Computed values

* amorphous SiO2 with a surface OH density of 4.1 nm⁻², etch step (*O)3SiF + CF2(g) → (*O)2SiF-CF2-*O (CF2 inserting into the Si-O back bond), site Si initially bonded to F (1.58 Å), O (1.60 Å), O (1.61 Å) and O (1.63 Å), breaking the 1.60 Å bond, 1.45 nm² cell: RPBE//r2SCAN+rVV10 (remark: r2SCAN+rVV10 missed its lab check on barriers; one patch of a glass that a learned potential made; one site of one small amorphous model; the reference surface relaxed to a lower form; the surface is metastable, as it has a lower form) activation barrier (from the adsorbed state) 0.70 eV, transition-state energy (relative to the separated reactants) 0.91 eV, reverse barrier 0.88 eV, overall barrier (largest rise from any state to a later one) 0.91 eV
* bare InP(110), surface In atom (bonded to 2 P, and to F and Cl of the adsorbate; 0.7 Å below the adsorbate-free surface's top heavy atom) beside reacted ClF3 (split into Cl (on In and P), 2 × F (on In) and F (on P)), coverage 0.68 per nm²: r2SCAN ΔSCF on r2SCAN+rVV10 geometries (remark: its lab check passed, but had no case like this; its calibration, in a metal, may not carry over; other products may be lower) core-level In 3d5/2 binding energy (from the vacuum level of the adsorbate-free surface, calibrated to one measured line) 449.90 eV
* hydroxylated β-Ga2O3(010), with 5.8 terminal OH and 5.8 bridging OH per nm², reaction O-Sn(NMe2)3* + H2O → O-Sn(NMe2)2(OH)* + HNMe2 (co-reactant's ligand exchange; following O-H* + Sn(NMe2)4 → O-Sn(NMe2)3* + HNMe2; the grafted Sn is bonded to one O and one OH of the surface), 1.37 nm² cell: r2SCAN+rVV10 (remark: the reference surface relaxed to a lower form; the saddle may be that of another motion) Bader charge of the reacting Ga atom at the transition state 1.99 e, Bader charge of the reacting Sn atom at the transition state 2.38 e, Bader charge of the reacting N atom at the transition state -1.26 e
* 2H-MoS2:Si (P63/mmc, [Si] = 7.7×10²⁰ cm⁻³, 2.08% of S sites), ordered uncharged dopants in a bulk layered crystal, r2SCAN+rVV10-optimized lattice of the undoped material, spin-orbit effects ignored: r2SCAN on r2SCAN+rVV10 geometries (remark: not checked against measurements; the valence band edge is ill-defined) computed mean energy of the impurity band in the gap (above the valence band edge) 0.20 eV, computed bottom of the impurity band in the gap (above the valence band edge) 0.12 eV, computed top of the impurity band in the gap (above the valence band edge) 0.37 eV, filling of the impurity band in the gap 0.0 %, share on Si of the impurity band in the gap 21 %, share on Si's neighbors of the impurity band in the gap 23 %